Computed values

r²SCAN on HSE06 geometries gives Tc on Ge's site in rutile GeO2 [P42/mnm] (charge -1, spin 1, about D2h symmetry, nucleus: O with 2 Ge at 1.83 to 1.85 Å and 1 Tc at 2.01 Å, 2.01 Å from the atom with the most spin, mean of 4 alike) a quadrupole coupling eQVzz/h of ¹⁷O of 6.33 MHz and a net spin on the atom (in its Voronoi cell) of 0.057 electrons.
RPBE//rev-vdW-DF2 predicts that *TiCl2 → *TiCl + *Cl on the Si/Ti-terminated Ti5Si3(0001) facet (remark: this method puts whole depositions too far uphill; the program warned about an electronic state) has a reaction energy (each species adsorbed separately) of -0.37 eV.
r²SCAN+rVV10 predicts that the removal of one surface atom as AlF3(g) on hydroxylated α-Al2O3(1-102), with 4.1 terminal OH and 4.1 bridging OH per nm², after replacing 5.8 OH per nm² by F (in-plane supercell area: 1.22 nm2) (remark: not checked against measurements; a rebuilt layer, which a real surface needn't reach; an upper bound; the starting surface has a lower form) has a removal energy (at the easiest site found, with any ligands taken from the surface) of 5.48 eV.
HSE06 predicts that the point defect In_La in cubic La2O3 (site 8a, first coordination shell 6 × O, average site–O distance 2.45 Å) has a distance from the In atom to its nearest neighbour, O (charge +2) of 2.12 Å, a displacement of the In atom from the lattice site (charge +2) of 0.39 Å, a distance from the In atom to its nearest neighbour, O (charge 0) of 2.29 Å, a displacement of the In atom from the lattice site (charge 0) of 0.00 Å, a distance from the In atom to its nearest neighbour, O (charge -2) of 2.74 Å and a displacement of the In atom from the lattice site (charge -2) of 0.03 Å.